First-principles data

PET-MAD, on a structure that it relaxed and DFT didn't run on Ni2In2Bi in P-3m1, (0001) surface finished: adsorption energy of H by a learned potential, which relaxed the structure = 0.09 eV, adsorption energy of CO by a learned potential, which relaxed the structure = -0.64 eV, adsorption energy of H less that of CO by a learned potential, which relaxed the structure = 0.73 eV
learned potential, on a structure that it relaxed and DFT didn't run on NdMgNiSb₂ (001) surface in Pmm2 finished: adsorption energy of H by a learned potential, which relaxed the structure = 0.29 eV, adsorption energy of CH3 by a learned potential, which relaxed the structure = 0.89 eV, adsorption energy of H less that of CH3 by a learned potential, which relaxed the structure = -0.59 eV
PET-MAD, on a structure that it relaxed and DFT didn't run on Rh₅Te (001) surface in P4/nmm finished: adsorption energy of H by a learned potential, which relaxed the structure = -0.23 eV, adsorption energy of CO by a learned potential, which relaxed the structure = 0.00 eV, adsorption energy of H less that of CO by a learned potential, which relaxed the structure = -0.23 eV
learned potential, on a structure that it relaxed and DFT didn't run on TmCuIn (112̄1) surface in P6̄2m finished: adsorption energy of H by a learned potential, which relaxed the structure = -0.81 eV, adsorption energy of N by a learned potential, which relaxed the structure = -1.79 eV, adsorption energy of H less that of N by a learned potential, which relaxed the structure = 0.97 eV
learned potential, on a structure that it relaxed and DFT didn't run on LaPb2 in I41/amd, (001) surface finished: adsorption energy of H by a learned potential, which relaxed the structure = 0.03 eV, adsorption energy of N by a learned potential, which relaxed the structure = -0.23 eV, adsorption energy of H less that of N by a learned potential, which relaxed the structure = 0.25 eV
learned potential, on a structure that it relaxed and DFT didn't run on B2 CoGa in Pm-3m, (110) surface finished: adsorption energy of H by a learned potential, which relaxed the structure = -0.40 eV, adsorption energy of CH3 by a learned potential, which relaxed the structure = 0.75 eV, adsorption energy of H less that of CH3 by a learned potential, which relaxed the structure = -1.15 eV
learned potential, on a structure that it relaxed and DFT didn't run on orthorhombic NiGe in Pnma, (011) surface finished: adsorption energy of H by a learned potential, which relaxed the structure = -0.22 eV, adsorption energy of CO by a learned potential, which relaxed the structure = -0.78 eV, adsorption energy of H less that of CO by a learned potential, which relaxed the structure = 0.56 eV
learned potential, on a structure that it relaxed and DFT didn't run on LiLaBi (101̄1) surface in P6₃/mmc finished: adsorption energy of H by a learned potential, which relaxed the structure = -1.28 eV, adsorption energy of N by a learned potential, which relaxed the structure = -3.00 eV, adsorption energy of H less that of N by a learned potential, which relaxed the structure = 1.72 eV
learned potential, on a structure that it relaxed and DFT didn't run on ScIn₂ (116) surface in I4₁/amd finished: adsorption energy of H by a learned potential, which relaxed the structure = -0.52 eV, adsorption energy of N by a learned potential, which relaxed the structure = -1.55 eV, adsorption energy of H less that of N by a learned potential, which relaxed the structure = 1.03 eV
learned potential, on a structure that it relaxed and DFT didn't run on PrIr₂P₂ (100) surface in P4/nmm finished: adsorption energy of H by a learned potential, which relaxed the structure = -0.68 eV, adsorption energy of CH3 by a learned potential, which relaxed the structure = 0.06 eV, adsorption energy of H less that of CH3 by a learned potential, which relaxed the structure = -0.74 eV
PET-MAD, on a structure that it relaxed and DFT didn't run on PaPd₂Bi (110) surface in Fm3̄m finished: adsorption energy of H by a learned potential, which relaxed the structure = -0.40 eV
learned potential, on a structure that it relaxed and DFT didn't run on TiCoNi₂ (111) surface in P4/mmm finished: adsorption energy of H by a learned potential, which relaxed the structure = -0.80 eV, adsorption energy of N by a learned potential, which relaxed the structure = -0.48 eV, adsorption energy of H less that of N by a learned potential, which relaxed the structure = -0.32 eV
learned potential, on a structure that it relaxed and DFT didn't run on ErNi₂Sn (110) surface in Fm3̄m finished: adsorption energy of H by a learned potential, which relaxed the structure = -0.80 eV, adsorption energy of CH3 by a learned potential, which relaxed the structure = 0.15 eV, adsorption energy of H less that of CH3 by a learned potential, which relaxed the structure = -0.96 eV
PET-MAD, on a structure that it relaxed and DFT didn't run on PdPtAs in P-62m, (11-21) surface finished: adsorption energy of H by a learned potential, which relaxed the structure = -0.42 eV, adsorption energy of S by a learned potential, which relaxed the structure = -0.93 eV, adsorption energy of H less that of S by a learned potential, which relaxed the structure = 0.51 eV
PET-MAD, on a structure that it relaxed and DFT didn't run on MgNiP (210) surface in Pnma finished: adsorption energy of H by a learned potential, which relaxed the structure = -0.34 eV, adsorption energy of OH by a learned potential, which relaxed the structure = -0.94 eV, adsorption energy of H less that of OH by a learned potential, which relaxed the structure = 0.60 eV
learned potential, on a structure that it relaxed and DFT didn't run on TiNi₂P₂ (112̄0) surface in P3̄m1 finished: adsorption energy of H by a learned potential, which relaxed the structure = -0.26 eV, adsorption energy of OH by a learned potential, which relaxed the structure = -0.96 eV, adsorption energy of H less that of OH by a learned potential, which relaxed the structure = 0.71 eV
PET-MAD, on a structure that it relaxed and DFT didn't run on half-Heusler MgPtSb (111) surface finished: adsorption energy of H by a learned potential, which relaxed the structure = -0.44 eV, adsorption energy of CO by a learned potential, which relaxed the structure = -1.27 eV, adsorption energy of H less that of CO by a learned potential, which relaxed the structure = 0.83 eV
learned potential, on a structure that it relaxed and DFT didn't run on full-Heusler Co₂FeGe (210) surface finished: adsorption energy of H by a learned potential, which relaxed the structure = -0.80 eV, adsorption energy of N by a learned potential, which relaxed the structure = -0.80 eV, adsorption energy of H less that of N by a learned potential, which relaxed the structure = 0.00 eV
PET-MAD, on a structure that it relaxed and DFT didn't run on ReSi in P213, (100) surface finished: adsorption energy of H by a learned potential, which relaxed the structure = -0.83 eV, adsorption energy of N by a learned potential, which relaxed the structure = -1.15 eV, adsorption energy of H less that of N by a learned potential, which relaxed the structure = 0.33 eV
PET-MAD, on a structure that it relaxed and DFT didn't run on PaAu₂In (110) surface in Fm3̄m finished: adsorption energy of H by a learned potential, which relaxed the structure = -0.19 eV
learned potential, on a structure that it relaxed and DFT didn't run on Cu₆ZnSn (101̄0) surface in P6̄m2 finished: adsorption energy of H by a learned potential, which relaxed the structure = -0.20 eV, adsorption energy of CH3 by a learned potential, which relaxed the structure = 0.82 eV, adsorption energy of H less that of CH3 by a learned potential, which relaxed the structure = -1.01 eV
learned potential, on a structure that it relaxed and DFT didn't run on TbCu2In in Fm-3m, (110) surface finished: adsorption energy of H by a learned potential, which relaxed the structure = -0.87 eV, adsorption energy of CH3 by a learned potential, which relaxed the structure = -0.03 eV, adsorption energy of H less that of CH3 by a learned potential, which relaxed the structure = -0.84 eV
learned potential, on a structure that it relaxed and DFT didn't run on Rh₃Zn₂Ge (101̄2) surface in P3̄m1 finished: adsorption energy of H by a learned potential, which relaxed the structure = -0.48 eV, adsorption energy of CH3 by a learned potential, which relaxed the structure = 0.79 eV, adsorption energy of H less that of CH3 by a learned potential, which relaxed the structure = -1.27 eV
learned potential, on a structure that it relaxed and DFT didn't run on LaMgIrSn₂ (101) surface in P4/nmm finished: adsorption energy of H by a learned potential, which relaxed the structure = -0.36 eV, adsorption energy of C by a learned potential, which relaxed the structure = 2.32 eV, adsorption energy of CH3 by a learned potential, which relaxed the structure = 0.67 eV
PET-MAD, on a structure that it relaxed and DFT didn't run on Re₂Si (001) surface in I4/mmm finished: adsorption energy of H by a learned potential, which relaxed the structure = -0.35 eV, adsorption energy of N by a learned potential, which relaxed the structure = -0.11 eV, adsorption energy of H less that of N by a learned potential, which relaxed the structure = -0.24 eV
learned potential, on a structure that it relaxed and DFT didn't run on Ru₂Al₃ (001) surface in I4/mmm finished: adsorption energy of H by a learned potential, which relaxed the structure = -0.03 eV, adsorption energy of CH3 by a learned potential, which relaxed the structure = 0.26 eV, adsorption energy of H less that of CH3 by a learned potential, which relaxed the structure = -0.29 eV
learned potential, on a structure that it relaxed and DFT didn't run on NiPdBi2 in Pmma, (001) surface finished: adsorption energy of H by a learned potential, which relaxed the structure = -0.40 eV, adsorption energy of O by a learned potential, which relaxed the structure = 0.97 eV, adsorption energy of H less that of O by a learned potential, which relaxed the structure = -1.37 eV
learned potential, on a structure that it relaxed and DFT didn't run on IrGe (011) surface in Pnma finished: adsorption energy of H by a learned potential, which relaxed the structure = -0.49 eV, adsorption energy of O by a learned potential, which relaxed the structure = 1.42 eV, adsorption energy of H less that of O by a learned potential, which relaxed the structure = -1.91 eV
PET-MAD, on a structure that it relaxed and DFT didn't run on PdIn₂ (111) surface in Fm3̄m finished: adsorption energy of H by a learned potential, which relaxed the structure = -0.01 eV, adsorption energy of CO by a learned potential, which relaxed the structure = -0.64 eV, adsorption energy of H less that of CO by a learned potential, which relaxed the structure = 0.63 eV
PET-MAD, on a structure that it relaxed and DFT didn't run on Nd2NiGe3 in Pmm2, (111) surface finished: adsorption energy of H by a learned potential, which relaxed the structure = -1.04 eV, adsorption energy of CH3 by a learned potential, which relaxed the structure = -0.43 eV
learned potential, on a structure that it relaxed and DFT didn't run on L21 Cu₂MnIn (210) surface finished: adsorption energy of H by a learned potential, which relaxed the structure = -0.35 eV
learned potential, on a structure that it relaxed and DFT didn't run on Er₂NiSn₆ (001) surface in Amm2 finished: adsorption energy of H by a learned potential, which relaxed the structure = -0.04 eV, adsorption energy of CH3 by a learned potential, which relaxed the structure = 0.31 eV, adsorption energy of H less that of CH3 by a learned potential, which relaxed the structure = -0.35 eV